clean Si(100) surface with the p(2×2) buckled-dimer reconstruction, one impact of a neutral 35 eV Ar atom, incident along the normal, on a line that passes 1.79 Å from Si at the top and 0.84 Å from Si 1.4 Å below the top, slab at 0 K by r2SCAN molecular dynamics (remark: not checked against measurements; one trajectory, not a mean) => kinetic energy E_k of Ar after scattering from the surface 1.72 eV, reflected Ar energy as a percentage of its incident energy 4.9 %, angle of emergence of the backscattered Ar from the normal 37 degrees, deflection angle of the reflected Ar from its incoming direction 143 degrees
Sb-substituted Si (Fd-3m, dopant site fraction 3.12%, dopant density 1.5×10²¹ cm⁻³), periodic array of neutral dopants, at the undoped r2SCAN lattice, no spin-orbit coupling by LAK on r2SCAN geometries (remark: the same calculation in HSE06 missed its lab check) => Fermi level relative to the valence band maximum 1.449 eV, m*_e,opt 0.386 m₀, ω_p (unscreened) 2.35 eV
Σ33 (225)[1-10] symmetric tilt grain boundary in CsCl-type IrAl by r²SCAN (remark: not checked against measurements) => grain boundary formation energy 1.377 J/m2, interface excess volume per area 0.44 Å
cleavage of the FeH(CO)4–H bond in gas-phase FeH2(CO)4 by PBE0-D3(BJ)//ωB97X-D3(BJ) (remark: not checked against measurements) => dissociation energy at 0 K 2.61 eV
α-PbO2-type TiO2 with 1 Nd and 1 Ta both substituting for Ti per 8 formula units, lowest arrangement found, stress-free, space group P1 by HSE06 on r2SCAN+rVV10 geometries (remark: not checked against measurements; the α-PbO2-type cell is partly reconstructed; the α-PbO2-type cell's phonons weren't tested; 4f levels left out) => theoretical bandgap energy 4.19 eV
Ir_2 on the α-cristobalite SiO2(101) surface, surface F concentration 4.9 nm⁻², lowest form found, unreacted with the surface by r2SCAN+rVV10 (remark: this method missed its lab check; rests on an intact structure that is metastable against reacting with the surface) => ΔE per atom relative to bulk metal 5.04 eV, per-atom atomisation energy of the adsorbed cluster into gas-phase atoms, leaving the clean slab 2.54 eV
HF/H3PO4-induced Si–O scission in Si(OH)F2-OSiH3 (a cluster mimicking SiO2) in aqueous medium, 3 further explicit waters, etchant at 1 mol/L, its parts already together, associative path by PBE0-D3(BJ)/SMD//B3LYP-D4 (remark: this method missed its lab check) => Gibbs free energy of the reactant complex relative to the separated reactants at 25 °C 12.8 kJ mol⁻¹, G(TS1) − G(separated reactants) for Si–F bond formation with H transfer at 25 °C 36.7 kJ mol⁻¹, Gibbs free energy of the first intermediate (adduct) relative to the separated reactants at 25 °C 17.0 kJ mol⁻¹, G(INT2, adduct) − G(separated reactants) at 25 °C 43.7 kJ mol⁻¹, ΔG(separated reactants → product complex) at 25 °C 20.6 kJ mol⁻¹
Mo in Im-3m, silver on a molybdenum site at a coherent twin boundary (CTB) on (112) by r²SCAN (remark: not checked against measurements) => E_seg at the site nearest the fault plane, negative for binding -0.316 eV, minimum segregation energy among sites near the fault, negative if attractive -0.410 eV